## β-gallium oxide (space group C2/m, No. 12), Zr-Ca pair (Zr<sub>Ga</sub>–Ca<sub>Ga</sub>)
r2SCAN meta-GGA results
(1+/0) defect level above the top of the valence band: -0.09 eV

## BiTa7O19 (space group P-6c2), interstitial Ta
DD-RSH-CAM results
(5+/3+) defect level above the top of the valence band: 4.20 eV
(5+/3+) defect level below the bottom of the conduction band: 1.04 eV
(3+/1+) defect level above the top of the valence band: 4.46 eV
(3+/1+) defect level below the bottom of the conduction band: 0.78 eV

## SbPS<sub>4</sub> (antimony thiophosphate) (space group P-1, No. 2), H interstitial
r²SCAN+rVV10 with HSE06 band edges results
(1+/1-) defect level above the top of the valence band: 1.59 eV
(1+/1-) defect level below the bottom of the conduction band: 1.16 eV

## orthorhombic calcium metagermanate perovskite, F replacing O, 4c site (0.49, 0.25, 0.57)
HSE06 hybrid DFT results
(1+/0) defect level above the top of the valence band: 3.86 eV
(1+/0) defect level below the bottom of the conduction band: 0.02 eV

## Zn<sub>3</sub>TeSe<sub>2</sub> (space group Cc, No. 9), F replacing Te
DD-RSH-CAM results
(1+/1-) defect level above the top of the valence band: 2.02 eV
(1+/1-) defect level below the bottom of the conduction band: 0.79 eV

## BaGeTeO6 (space group P-6c2), interstitial H
HSE06 hybrid DFT results
remark: further charges may be stable
(1+/1-) defect level above the top of the valence band: 4.01 eV
(1+/1-) defect level below the bottom of the conduction band: 0.94 eV

## CdZn4Se5 (space group I-4m2), Cd vacancy
r²SCAN with HSE06 band edges results
(1-/2-) defect level above the top of the valence band: 0.94 eV
(1-/2-) defect level below the bottom of the conduction band: 1.17 eV

## Ra2In2O5 (space group Ima2), Ra vacancy
r²SCAN with HSE06 band edges results
(1-/2-) defect level above the top of the valence band: 0.69 eV
(1-/2-) defect level below the bottom of the conduction band: 1.20 eV

## BaMgBiF (space group P4/nmm, No. 129), C replacing Bi
r²SCAN+rVV10 with HSE06 band edges results
(0/1-) defect level above the top of the valence band: 0.69 eV
(0/1-) defect level below the bottom of the conduction band: 0.81 eV

## ZnTa2O6 (space group Pbcn), Zn on Ta's site, site 4c at 0 0.78 0.25
HSE06 hybrid DFT results
(2-/3-) defect level above the top of the valence band: 0.86 eV
(2-/3-) defect level below the bottom of the conduction band: 3.79 eV

## NaLuS<sub>2</sub> (sodium lutetium sulfide) (space group R-3m, No. 166), Mg replacing Na
HSE06 hybrid DFT results
remark: further charges may be stable
(1+/0) defect level above the top of the valence band: 3.23 eV
(1+/0) defect level below the bottom of the conduction band: 0.05 eV

## spinel zinc thioaluminate, In replacing Zn
HSE06 hybrid DFT results
(1+/1-) defect level above the top of the valence band: 3.04 eV
(1+/1-) defect level below the bottom of the conduction band: 0.39 eV